Calculations on Si substituting for Al in HfCu2Al in P63/mmc (1 in 8) with r2SCAN meta-GGA yield a density of states within about 0.4 eV of the Fermi level of 0.324 states/eV per atom.
With MACE-MPA-0 (machine-learned potential), we obtain for neutral antisite Mg on the Pd sublattice (Mg(Pd)) in tetragonal PdMg₅ in P4/mmm, No. 123 (24-atom supercell, Pd-rich conditions) a formation energy of 2.04 eV.
Calculations on Cu incorporated on the Pt sublattice (Cu(Pt)) in cubic AlPt₂ in Fm-3m, No. 225 (1 of 16 replaced) with MACE-MPA-0 (machine-learned potential) yield a substitution energy of 1.09 eV.
Calculations on Nb3Ge2 in P4/mbm with MN12-L yield a density of states within about 0.4 eV of the Fermi level of 0.519 states/eV per atom.
With DFT-LDA, we obtain for the (100) facet of orthorhombic Al₃Ir in Pnma, No. 62 (10.6-Å-thick slab) a density of states within about 0.2 eV of the Fermi level of 0.467 states/eV per atom.
Calculations on Ru incorporated on the Co sublattice (Ru(Co)) in cubic CoMn₂Ge in F-43m, No. 216 (1 of 8 replaced) with r2SCAN meta-GGA (remark: doubtful: the run may have ended in a false, metastable or unconverged electronic or spin state) yield a density of states within about 0.4 eV of the Fermi level of 0.528 states/eV per atom, a spin polarisation near the Fermi level of 1.40 %, a net spin moment of the cell of 55.25 μB and a largest spin moment on one atom of 3.697 μB.
Calculations on C incorporated on the B sublattice (C(B)) (site 1 of 2) in monoclinic AlGa₂B₂As₅ in Cm, No. 8 (1 of 12 replaced) with PET-OMat-S+D3(BJ) (machine-learned potential) yield a substitution energy of 2.60 eV.
Calculations on monoclinic NiCo₃Se₂S₆ in C2/m, No. 12 with r²SCAN+rVV10 yield a density of states within about 0.4 eV of the Fermi level of 0.531 states/eV per atom and an energy of mixing from Co3NiSe8 and Co3NiS8 in the C2/m structure of 5.873 meV/atom.
Calculations on the (10-10) facet of trigonal In₂AuNi in P-3m1, No. 164 (14.4-Å-thick slab) with BEEF-vdW (remark: doubtful: it includes the strain energy of another functional's geometry) yield a surface energy of 0.72 J/m².
Calculations on orthorhombic PtNiV₃ in Cmcm, No. 63 with optB88-vdW yield a density of states within about 0.4 eV of the Fermi level of 0.929 states/eV per atom.
With HSE06 hybrid DFT, we obtain for the (100) surface of RhNi3 in I4/mmm (5.3 Å film) (remark: doubtful: it includes the strain energy of another functional's geometry) a surface energy of 1.71 J/m².
With DFT (PBEsol), we obtain for tetragonal CoMn₈ in I4/mmm, No. 139 (remark: not the ground state; doubtful) a lattice constant a of 7.328 Å, a lattice constant c of 3.449 Å, a density of 8.938 g/cm³, a mean distance to the nearest neighbour of 2.422 Å and a mean distance from Mn to its 12 nearest neighbours of 2.443 Å.
With HSE06 hybrid DFT, we obtain for N substituting for O (next to 1 Fe and 1 Mn) in Sr3MnFeO7 in I4mm (1 in 28) a density of states within about 0.4 eV of the Fermi level of 0.059 states/eV per atom, a spin polarisation near the Fermi level of 80.90 % and a largest spin moment on one atom of 3.631 μB.
Calculations on MgTiTa in P4/nmm with HSE06 hybrid DFT (remark: doubtful: it includes the strain energy of another functional's geometry) yield a formation energy of 0.07 eV per atom.
Calculations on CaSnTeO6 in P312 with GW (G0W0@HSE06) yield a calculated band gap of 5.69 eV.
Calculations on O incorporated on the N sublattice (O(N)) (site 1 of 2) in monoclinic ZrY₅N₆ in C2/m, No. 12 (1 of 18 replaced) with optPBE-vdW yield a density of states within about 0.4 eV of the Fermi level of 0.162 states/eV per atom.